First-principles data

SrCa2LaNiFeNb2O12 (Cc) by r²SCAN → largest altermagnetic splitting between spin-up and spin-down bands 0.28 eV, mean altermagnetic spin-splitting energy ⟨ΔE⟩ 0.044 eV, energy gain of the most stable altermagnetic configuration over the lowest non-altermagnetic one 9.7 meV per magnetic atom
LaMn2 (P4/nmm) by r²SCAN+rVV10 → net magnetic moment μ 0.20 μB/atom
Mn4RhAl (Amm2), (115) face by r²SCAN → surface energy 1.86 J m-2
Mo2SiO5 (C2/m) by r²SCAN → ρ_calc 5.20 g/cm^3, E_compound − E_competing phases 99 meV/atom, cohesive energy of the solid 5.99 eV per atom